Computed values

Q: What does r2SCAN + T-matrix and Boltzmann transport give for a manganese interstitial (Mnᵢ) in zinc-blende silicon carbide (defect conc. 1E20/cm3, q = +2, 5 unpaired e⁻, excl. free-carrier scattering) (remark: this method missed its lab check on dopants that give free carriers; the defect's scattering is probably a little low; leaves out scattering by the defect's spin or reorientation; may not be converged in the phonon mesh)?
A: The lattice contribution to the thermal conductivity at 200 K is 328 W/(m·K), the lattice contribution to the thermal conductivity at 400 K is 175 W/(m·K) and the lattice contribution to the thermal conductivity at 600 K is 125 W/(m·K).